isolated neutral I–Au diatomic system, lowest electronic state found, relative to the separate atoms by scalar-relativistic CCSD(T) (remark: not checked against measurements) => two-body interaction energy at 1.6 Å separation 22.63 eV, two-body interaction energy at 1.8 Å separation 7.440 eV, two-body interaction energy at 2 Å separation 0.934 eV, two-body interaction energy at 2.2 Å separation -1.650 eV, two-body interaction energy at 2.4 Å separation -2.445 eV
isolated neutral Tc–Pb diatomic system, lowest electronic state found, relative to the separate atoms by scalar-relativistic r²SCAN (remark: not checked against measurements; r2SCAN's free Tc atom has a configuration that isn't the lowest in CCSD(T); lacks spin-orbit coupling, which matters here) => two-body interaction energy at 1.8 Å separation 9.175 eV, two-body interaction energy at 2 Å separation 1.970 eV, two-body interaction energy at 2.2 Å separation -1.214 eV, two-body interaction energy at 2.4 Å separation -2.401 eV
an isolated pair of neutral S and Cu atoms, lowest electronic state found, relative to the separate atoms by scalar-relativistic MP2 (remark: not checked against measurements) => two-body interaction energy at 0.2 Å separation 8813.3 eV, two-body interaction energy at 0.25 Å separation 5507.8 eV, two-body interaction energy at 0.35 Å separation 2405.8 eV, two-body interaction energy at 0.4 Å separation 1670.1 eV, two-body interaction energy at 0.45 Å separation 1202.4 eV, two-body interaction energy at 0.5 Å separation 893.4 eV
isolated neutral Ge–Cd diatomic system, lowest electronic state found, relative to the separate atoms by scalar-relativistic CCSD(T) (remark: not checked against measurements) => two-body interaction energy at 2.4 Å separation -0.396 eV
isolated neutral Lu–Os diatomic system, lowest electronic state found, relative to the separate atoms by scalar-relativistic LDA (remark: not checked against measurements; lacks spin-orbit coupling, which matters here) => two-body interaction energy at 1.8 Å separation -2.170 eV, two-body interaction energy at 2 Å separation -4.886 eV
isolated neutral H–Au diatomic system, lowest electronic state found, relative to the separate atoms by scalar-relativistic CCSD(T) (remark: not checked against measurements) => two-body interaction energy at 0.3 Å separation 524.0 eV, two-body interaction energy at 0.35 Å separation 360.6 eV, two-body interaction energy at 0.4 Å separation 254.5 eV, two-body interaction energy at 0.45 Å separation 182.3 eV, two-body interaction energy at 0.5 Å separation 132.0 eV, two-body interaction energy at 0.6 Å separation 70.87 eV
isolated neutral B–Ar diatomic system, lowest electronic state found, relative to the separate atoms by scalar-relativistic Hartree-Fock (remark: not checked against measurements) => two-body interaction energy at 0.07 Å separation 11578.6 eV, two-body interaction energy at 0.1 Å separation 6869.5 eV, two-body interaction energy at 0.125 Å separation 4843.5 eV, two-body interaction energy at 0.15 Å separation 3599.4 eV, two-body interaction energy at 0.2 Å separation 2196.1 eV, two-body interaction energy at 0.25 Å separation 1433.8 eV
isolated neutral In–Ba diatomic system, lowest electronic state found, relative to the separate atoms by scalar-relativistic CCSD(T) (remark: not checked against measurements) => two-body interaction energy at 1.6 Å separation 32.77 eV, two-body interaction energy at 1.8 Å separation 16.83 eV, two-body interaction energy at 2 Å separation 8.693 eV, two-body interaction energy at 2.2 Å separation 4.475 eV, two-body interaction energy at 2.4 Å separation 2.126 eV, two-body interaction energy at 2.6 Å separation 0.789 eV